Computed values

Within PET-OMat-S (machine-learned potential), a neutral Ge vacancy defect (site 5 of 6) in Ge11Si (P-4m2) (germanium-rich, 48 atoms/cell) is found to have a formation energy of 2.3 eV. A neutral K vacancy defect in K2NaBi (P63/mmc) (relative to the pure elements, supercell of 32 atoms) was studied in r2SCAN+rVV10, where its formation energy equals 1.4 eV. A neutral In vacancy (site 2 of 7) in In7P2Sb5 (P1) (28-atom cell, from the pure elements) was studied in vdW-DF3-opt1 (remark: doubtful: it includes the strain energy of another functional's geometry), where its formation energy equals 2.4 eV. Within r2SCAN+rVV10, a neutral Ni vacancy (4-fold site) in La2Ni3Zn5 (P-4m2) (30-atom cell, from the pure elements) is found to have a formation energy of 0.9 eV. Within LDA, a neutral Al-on-Ga antisite (site 2 of 4) in ordered Ga0.5Al0.5P0.875As0.125 (P1) (relative to the pure elements, supercell of 32 atoms) (remark: doubtful: it includes the strain energy of another functional's geometry) is found to have a formation energy of -0.4 eV. Within HSE06, the neutral H interstitial in ordered W1.5Mo0.5C (P2/m) (relative to the pure elements, supercell of 36 atoms) (remark: doubtful: it includes the strain energy of another functional's geometry) is found to have a formation energy of 0.5 eV. A neutral Pt-on-Ag antisite in PtPd2Ag3 (P-3m1) (36-atom cell, from the pure elements) was studied in PBEsol, where its formation energy equals 0.1 eV. A neutral Ge-on-Si antisite (next to 1 Ge and 3 Si) in ordered Ge0.25Si0.75 (Pmm2) (germanium-rich, 32 atoms/cell) was studied in vdW-DF-cx (remark: doubtful: it includes the strain energy of another functional's geometry), where its formation energy equals 0.1 eV. The neutral H interstitial in ordered W0.0625Mo0.9375 (Cmmm) (tungsten-rich, 32 atoms/cell) was studied in PBEsol, where its formation energy equals 0.5 eV. A neutral N vacancy defect (next to 3 Nb, 2 Ta and 1 Ti) in Ti3Ta2Nb2N7 (Cm) (relative to the pure elements, supercell of 42 atoms) was studied in PBEsol, where its formation energy equals 4.1 eV. A neutral Nb-on-W antisite (next to 3 S and 3 Te) in Nb2W2STe7 (P3m1) (36-atom cell, from the pure elements) was studied in r2SCAN+rVV10, where its formation energy equals -1.8 eV. Within r2SCAN+D3(BJ)-ATM, a neutral Mg vacancy defect (6-fold site) in Mg4TiSiO8 (C2/m) (relative to the pure elements, supercell of 28 atoms) is found to have a formation energy of 9.2 eV. A neutral Cu vacancy defect in Ru2NiCu (P4/mmm) (relative to the pure elements, supercell of 36 atoms) was studied in r2SCAN+SOC, where its formation energy equals 1.4 eV. A neutral Zr-on-Ta antisite (site 2 of 2) in ordered Hf0.5Zr1.5TaN3 (Cm) (relative to the pure elements, supercell of 36 atoms) was studied in r2SCAN, where its formation energy equals -1.4 eV. The neutral B interstitial in Ti3MoSi4 (Cmc21) (relative to the pure elements, supercell of 32 atoms) was studied in r2SCAN, where its formation energy equals 1.1 eV. Within PBEsol, a neutral C vacancy (next to 1 Nb, 4 Ta and 1 Ti) in TiTa2NbC4 (P4/mmm) (32-atom cell, from the pure elements) is found to have a formation energy of 0.8 eV. Within PBEsol, a neutral Ba vacancy defect in Ba2Au4GaGe3 (P-4m2) (relative to the pure elements, supercell of 30 atoms) is found to have a formation energy of 3.8 eV. A neutral As-on-Sb antisite (3-fold site) in a sheet of Sb3AsS6 (relative to the pure elements, supercell of 40 atoms) was studied in MS-B86bl (remark: doubtful: it includes the strain energy of another functional's geometry), where its formation energy equals 0.2 eV. The neutral H interstitial in ScCu9In2 (C2/m) (relative to the pure elements, supercell of 36 atoms) was studied in optB88-vdW (remark: doubtful: it includes the strain energy of another functional's geometry), where its formation energy equals 0.1 eV. Within r2SCAN, a neutral Al-on-Si antisite in CoAlSi (F-43m) (relative to the pure elements, supercell of 24 atoms) is found to have a formation energy of 0.4 eV. The neutral N interstitial in Ni7Sn (Fm-3m) (tin-rich, 32 atoms/cell) was studied in OFR2 (remark: doubtful: it includes the strain energy of another functional's geometry), where its formation energy equals -0.3 eV. A neutral Ti vacancy defect (site 4 of 4) in ordered Hf0.5Ti4.5Ge3 (P312) (relative to the pure elements, supercell of 32 atoms) was studied in HSE06 (remark: doubtful: it includes the strain energy of another functional's geometry), where its formation energy equals 2.6 eV. A neutral Ga vacancy defect in GaAlBN3 (P21) (relative to the pure elements, supercell of 36 atoms) was studied in r2SCAN, where its formation energy equals 6.1 eV. Within HSE06, a neutral O vacancy (next to 1 Ir and 5 Li) in Li3IrO4 (P-1) (32-atom cell, from the pure elements) (remark: doubtful: it includes the strain energy of another functional's geometry) is found to have a formation energy of 3.1 eV. Within LDA, a neutral Al vacancy defect (site 4 of 7) in Al7P2As3Sb2 (R3m) (relative to the pure elements, supercell of 56 atoms) (remark: doubtful: it includes the strain energy of another functional's geometry) is found to have a formation energy of 4.0 eV. Within r2SCAN, a neutral Cl vacancy in Mn2SCl2 (C2/m) (30-atom cell, from the pure elements) (remark: doubtful: it includes the strain energy of another functional's geometry) is found to have a formation energy of 4.3 eV. Within PBEsol, a neutral Ag-on-Y antisite (site 1 of 2) in NaY2AgSe4 (P2/m) (32-atom cell, from the pure elements) is found to have a formation energy of 5.4 eV. Within r2SCAN+D3(BJ), a neutral Zr vacancy defect in Sc2ZrAl6 (P6/mmm) (relative to the pure elements, supercell of 54 atoms) is found to have a formation energy of 2.8 eV. Within HSE06, a neutral Zn vacancy defect in SrCaNiZn (R3m) (relative to the pure elements, supercell of 28 atoms) (remark: doubtful: it includes the strain energy of another functional's geometry) is found to have a formation energy of 1.1 eV. A neutral Pt-on-W antisite in W2IrPt (P4/mmm) (relative to the pure elements, supercell of 36 atoms) was studied in PBEsol (remark: doubtful), where its formation energy equals 0.2 eV. A neutral Sr vacancy in Sr2TiAlO6 (Fm-3m) (40-atom cell, from the pure elements) was studied in PBEsol, where its formation energy equals 9.2 eV. A neutral S-on-Se antisite (site 2 of 4) in ordered PbS0.125Se0.875 (Pmmm) (relative to the pure elements, supercell of 32 atoms) was studied in AM05 (remark: doubtful: it includes the strain energy of another functional's geometry), where its formation energy equals 0.2 eV.